Calculated properties

HfZr2S6 (C2/m)
functional: PET-OMat-S+D3(BJ) (machine-learned potential)
incompressibility: 59 GPa

Au1 Cu2 Zn5 (I4/mmm)
functional: PBEsol
incompressibility: 129 GPa

Al2 Mo1 Ni3 (P4/mmm)
functional: HSE06
incompressibility: 200 GPa

Al1 Ga1 S4 Sr1 (P4/nbm)
functional: PET-MAD-S 1.6 (machine-learned potential)
incompressibility: 39 GPa

Ga3 Mg2 Ru1 (R-3m)
functional: PBEsol
incompressibility: 103 GPa

Al2 C2 La3 Ti3 (Fmmm)
functional: PET-MAD-S 1.6 (machine-learned potential)
incompressibility: 78 GPa

Cu1 Ir1 W2 (Cmmm)
functional: PET-MAD-S 1.6 (machine-learned potential)
incompressibility: 267 GPa

Ru2Cu3 (I4/mmm)
functional: MACE-MPA-0 (machine-learned potential)
incompressibility: 181 GPa

Ba2Cd2As2O (I4/mmm)
functional: MACE-MPA-0 (machine-learned potential)
incompressibility: 46 GPa

Ba6 O8 Ti1 (Fm-3m)
functional: PBEsol
incompressibility: 85 GPa

Cu1 Ru1 (Amm2)
functional: SevenNet-l3i5 (machine-learned potential)
incompressibility: 205 GPa

S1 Se1 Te2 Zn4 (I-42m)
functional: PBEsol
incompressibility: 59 GPa

Hf1 Zn3 (Pm-3m), on the lattice of NbZn3
functional: PBEsol
incompressibility: 162 GPa

O6 Se1 Sr3 (R-3)
functional: PBEsol
incompressibility: 112 GPa

MgZnHgCl6 (Cm)
functional: LDA+U
incompressibility: 25 GPa

Ba2CaRuO6 (I4/m)
functional: SevenNet-l3i5 (machine-learned potential)
remark: not the ground state
incompressibility: 110 GPa

Ga1 Ta1 Zr1 (Imma)
functional: PBEsol
incompressibility: 147 GPa

Al2 Co1 (Fm-3m)
functional: HSE06
incompressibility: 128 GPa

NbNi4 (I4/m)
functional: MACE-MPA-0 (machine-learned potential)
incompressibility: 208 GPa

Al8 Cd1 Mg1 Sr2 (Immm)
functional: SevenNet-l3i5 (machine-learned potential)
incompressibility: 49 GPa

Ba1 F6 Hf1 (R-3m)
functional: PBEsol
incompressibility: 54 GPa

Al2 As1 Ga1 In1 Sb3 (Amm2)
functional: PBEsol
incompressibility: 52 GPa

C4 Mo1 Si1 W2 (P3m1)
functional: HSE06
incompressibility: 254 GPa

HfTiMoZn (P4mm)
functional: PBEsol
incompressibility: 138 GPa